Formula	Symmetry	Case	Functional	Computed bandgap [eV]
Sc4GeO8	C2/m, #12	-	LDA	3.24
Zr2Cu2Si2AsP	P4mm	-	HISS+SOC	0.00
Zn2Ge2P2SbAs	P1	-	GLLB-SC	0.88
Rb2PdTeSe	Imm2, #44	-	TASK	1.32
CaLaGa2Si2	P-3m1	-	r2SCAN	0.00
TaV2N3	P63mc, #186	-	PBEsol+DMFT	0.00
magnesium hexafluorogermanate (MgGeF6)	Fm-3m, #225	on the lattice of MgTiF6	WC	5.43
Li2Ba2BiAs	P-6m2, #187	-	HSE06	1.18
MgGa2Se3Te	P1	+1.5% uniaxial strain along [010]	DD-RSH-CAM	2.91
BaAg2P4	Fddd, #70	-	AM05	0.00
Ta2In	I4/mmm, #139	on the lattice of V2In	HSE06	0.00
Pb3CdSe4	C2/m	-	HSE06	1.23
Li2BaSe2	P-3m1, #164	on the lattice of Li2SrSe2	TASK	3.89
Cs5AgCl4	I4/mmm	-	r2SCAN-L	1.62
Cd6BeS7	R3m, #160	-	GW (G₀W₀@r2SCAN)	2.31
Ca3CoC4	C2/m, #12	+1% biaxial strain in the (100) plane, other dimensions held	HSE06	0.00